Computed values

| Crystal | Space group | System | Theory | Volume [Å³ per atom] |
|---|---|---|---|---|
| Fe2CoPd5 | P4/mmm, no. 123 | (100) biaxial strain, ε = +0.75% | PET-OMat-S (machine-learned potential) | 14 |